DFT results

Crystal  Space group  System  Method  Remark  Result
amorphous InGaZnO4 with a low mass density of 4.75 g cm⁻³  -  In atom (neighbours O at 2.07, 2.08, 2.15, 2.18 and 2.36 Å; nearest metal Zn at 3.04 Å; 2.5 Å from the defect) at an O vacancy (charge +1; the missing O was bonded to 2 In and 1 Zn; nearest metals In at 2.0 Å, In at 2.5 Å, Zn at 2.7 Å, Ga at 3.3 Å and In at 3.6 Å)  DFT-r2SCAN  a learned potential made the glass; this form is never the stable one in HSE06  s-channel spin population in the atom's projector augmented-wave sphere 0.001 electrons; α minus β p-electron population in the atom's PAW sphere 0.000 electrons; local d spin magnetization in the PAW sphere 0.002 electrons
Cl_O in amorphous In-Ga oxide (In:Ga = 1:5)  -  in place of an O atom that had three Ga nearest neighbors at 1.87, 1.91 and 1.92 Å  DFT-r2SCAN  a learned potential made the glass; not checked against measurements; one site in one model; in a larger cell the conduction band may take its electrons  (1+/1-) thermodynamic transition level below the conduction band edge -1.13 eV
alpha-quartz SiO2  -  platinum at an interstitial site, total magnetic moment 1 μB for q = +1 and 0 μB for q = 0  DFT-HSE06  such values missed their lab check  lattice relaxation energy in charge state +1, starting from the relaxed structure of charge state 0 1.75 eV; S (q = +1, from the q = 0 geometry) 89; effective mode energy in charge state +1, one-dimensional +1/0 configuration coordinate 16 meV; lattice relaxation energy in charge state 0, starting from the relaxed structure of charge state +1 1.54 eV; S (q = 0, from the q = +1 geometry) 71; effective mode energy in charge state 0, one-dimensional +1/0 configuration coordinate 18 meV
Mo  Im-3m  Pt on Mo's site at the 1/2⟨111⟩ screw dislocation, Burgers vector 1/2⟨111⟩, line along ⟨111⟩, one defect per 8.1 Å of line  RPBE on PBEsol geometries  the same calculation in r2SCAN missed its lab check in other metals  defect–dislocation binding energy, positive for attraction 1.01 eV
bare amorphous Al2O3 surface  -  inhibitor layer of aniline (bound by aniline → C6H6N* + H*), 1.11 nm² surface unit cell, packing density 0.9 molecules/nm²  r2SCAN+rVV10  one patch of a glass that a learned potential made  mean d_N-Al at the adsorbate-surface interface 1.81 angstrom; mean Bader charge of the largest adsorbed fragment of a molecule -0.83 e; change in the surface-normal dipole moment per cell compared with the uninhibited surface, positive if its positive end is on the vacuum side 0.00 e Å
Ge on B's site beside an adatom of H in free-standing monolayer h-BN  -  -  rev-vdW-DF2  the conduction band edge is a weakly bound state; such values missed their lab check  (1+/0) thermodynamic transition level below the conduction band edge 5.19 eV; (0/1-) thermodynamic transition level below the conduction band edge -0.22 eV
bixbyite In2O3  -  substitutional magnesium on the indium site, minimum-energy configuration at every charge state  DFT-r2SCAN  not checked against measurements  lowest of the three principal elastic dipole components, charge -1, Fermi level pinned to the VBM (positive = lattice dilation) -4.7 eV; P2 (principal elastic dipole components ordered P1 ≤ P2 ≤ P3, positive = expansive), q = -1, EF = E_VBM -4.7 eV; maximum eigenvalue of the elastic dipole tensor Pij for q = -1 and EF = E_VBM (positive = expansive) -4.1 eV
gas-phase reaction CF3Cl → CF2Cl + F  -  -  a collision-limit estimate on ωB97M(2)//PBE0-D3(BJ)  not checked against measurements  log10 of the upper-bound first-order rate constant (s⁻¹) in the high-pressure limit at 200 °C -38.0; log10 of the upper-bound first-order rate constant (s⁻¹) in the high-pressure limit at 300 °C -28.2; log10 of the upper-bound first-order rate constant (s⁻¹) in the high-pressure limit at 400 °C -21.3